Simulation summary

InSbSSe2 in P3m1; r2SCAN+D3(BJ); orientationally averaged effective hole mass (harmonic average): 0.528 m₀
orthorhombic Hf2MgO5 in Cmcm; DFT (r2SCAN) (remark: doubtful); orientationally averaged effective hole mass (harmonic average): 1.050 m₀
In2Al2Te5S in Cm; rVV10; orientationally averaged effective hole mass (harmonic average): 0.530 m₀; G_VRH: 11.10 GPa; isotropic Young's modulus in the Voigt–Reuss–Hill (VRH) scheme: 29.24 GPa; highest zone-center phonon frequency of the computed cell: 327.7 cm⁻¹; mixing enthalpy with respect to Cmc21 InAlS3 and Cmc21 InAlTe3: 34.12 meV/atom; Poisson's ratio (Voigt–Reuss–Hill average): 0.317
CaYCuTe3 in P21/m; BLYP; orientationally averaged effective hole mass (harmonic average): 0.470 m₀
ZnRe2O8 in P-3m1; r2SCAN+D3(BJ) (remark: doubtful); orientationally averaged effective hole mass (harmonic average): 2.406 m₀
monoclinic Y4N2Te3 in C2/m; AM05; orientationally averaged effective hole mass (harmonic average): 0.303 m₀
PbZnSeTe in P3m1, sheet, 3 layers; SOGGA; orientationally averaged effective hole mass (harmonic average): 0.706 m₀
tetragonal Ca2KCsSb2 in P4mm; DFT (r2SCAN) (remark: doubtful); orientationally averaged effective hole mass (harmonic average): 1.115 m₀
orthorhombic SnGa2MgN4 in Pmm2; SCAN (remark: doubtful); orientationally averaged effective hole mass (harmonic average): 1.225 m₀
rhombohedral Zn2CdMgTe4 in R3m; DFT (PBEsol); orientationally averaged effective hole mass (harmonic average): 0.232 m₀; G_VRH: 16.95 GPa; isotropic Young's modulus in the Voigt–Reuss–Hill (VRH) scheme: 44.98 GPa; elastic tensor component C11: 68.87 GPa; elastic tensor component C12: 30.69 GPa
monoclinic Cu3YLa2O6 in C2/m; DFT (PBEsol) (remark: doubtful); orientationally averaged effective hole mass (harmonic average): 1.934 m₀
rhombohedral Sb2S2Te in R3m, two-dimensional structure, 1 layer thick; PBEsol+D3(BJ)-ATM; orientationally averaged effective hole mass (harmonic average): 0.471 m₀
monoclinic CdPSe2S in C2/m; HSE06+D3 (remark: doubtful); orientationally averaged effective hole mass (harmonic average): 0.707 m₀
TaMoReSe6 in Cm; BEEF-vdW; orientationally averaged effective hole mass (harmonic average): 1.952 m₀
NaCN4H3O in Pmma, sheet, 2 layers; HSE06+D3 (remark: doubtful); orientationally averaged effective hole mass (harmonic average): 1.989 m₀
trigonal InSiTe3 in P-31m, two-dimensional structure, 1 layer thick; r2SCAN+D4; orientationally averaged effective hole mass (harmonic average): 0.336 m₀
monoclinic In2CaTeS3 in C2; GAM; orientationally averaged effective hole mass (harmonic average): 1.181 m₀
monoclinic MnBa2B2O6 in C2/m; DFT (r2SCAN) (remark: not the ground state; doubtful); orientationally averaged effective hole mass (harmonic average): 1.898 m₀
monoclinic ScGa5N6 in C2/m; DFT (r2SCAN); orientationally averaged effective hole mass (harmonic average): 0.609 m₀
Mg4SeSTe2 in I-4; DFT (PBEsol); orientationally averaged effective hole mass (harmonic average): 0.627 m₀; G_VRH: 13.78 GPa; isotropic Young's modulus in the Voigt–Reuss–Hill (VRH) scheme: 37.42 GPa; highest zone-center phonon frequency of the computed cell: 315.1 cm⁻¹; mixing enthalpy with respect to I-42d Mg2SeTe and I-42d Mg2STe: 0.943 meV/atom; Poisson's ratio (Voigt–Reuss–Hill average): 0.358
cubic PbRa2TeO6 in Fm-3m; DFT (r2SCAN); orientationally averaged effective hole mass (harmonic average): 0.635 m₀
orthorhombic SnCd2Se4 in Fmm2; DFT (r2SCAN); orientationally averaged effective hole mass (harmonic average): 0.395 m₀
rhombohedral PbTl2CaBr6 in R3; DFT (r2SCAN) (remark: doubtful); orientationally averaged effective hole mass (harmonic average): 1.542 m₀
CdHgZn2S4 in Cm; DFT (PBEsol); orientationally averaged effective hole mass (harmonic average): 0.284 m₀